Simulation summary

compound; space group; system; theory; remark; result; experiment
Hf3ZrN4(11-20) surface; R-3m, rhombohedral; 8.0 Å film; GGA-PBE; -; surface formation energy 2.66 J/m²; -
MgVAsO6; Cm, monoclinic; -; SCAN; doubtful; hole effective mass (harmonic mean over directions) 5.609 m_e; -
Si5Ge4Sn; Imm2, orthorhombic; -; revTPSS; doubtful: it includes the strain energy of another functional's geometry; formation energy 0.07 eV atom⁻¹; -
In2GaN3; P3m1, trigonal; cadmium substitutional on indium (CdIn) (site 1 of 4), 25% Cd; PBE+D3(BJ); doubtful; "net magnetic moment of the simulation cell (spin only) 0.002 μB; largest atomic spin magnetic moment 0.001 μB"; -
Ta2AsP; Imm2; (010) surface, 10.2 Å film; LDA; doubtful: it includes the strain energy of another functional's geometry; surface formation energy 2.98 J/m²; -
rock-salt SrS(110) surface; -; 16.9 Å film; r²SCAN; -; E_vac − E_CBM 1.79 eV; -
Hf2S3Se; P3m1, trigonal; chlorine substitutional on sulfur (ClS) (site 3 of 3), 1 in 12; rev-vdW-DF2; doubtful; "net magnetic moment of the simulation cell (spin only) 0.322 μB; largest atomic spin magnetic moment 0.052 μB"; -
Mo3SSe3Te2; Cm, monoclinic; -; MACE-MPA-0+D3(BJ) (machine-learned potential); -; "Hill shear modulus 22.59 GPa; Hill-averaged Young's modulus 58.95 GPa; Poisson's ratio (Voigt–Reuss–Hill average) 0.305"; -
Zn2As3I(001) surface; C2/c, monoclinic; 11.6 Å film; GGA-PBE; -; "nearest-neighbor distance averaged over all atoms 2.513 angstrom; geometric slab thickness excluding atomic radii 11.15 angstrom; minimum interatomic distance 2.417 angstrom"; -
bcc Fe(111) surface; -; 10.5 Å film; GGA-PBEsol; -; work function Φ 4.07 eV; work function 4.81 eV (bcc, single crystal, (111) face, photoemission)
Sn2GeSi3N8; Imm2; B substituting for Si (4-fold site), 1 in 6; GGA-PBE; -; energy of substitution 2.51 eV; -
ScGaAlN3; Imm2, orthorhombic; neutral vacant gallium site (VGa), 30-atom cell; GGA-PBE; -; "average outward movement of the atoms coordinating the defect site 0.122 angstrom; largest host-atom relaxation distance 0.172 angstrom"; -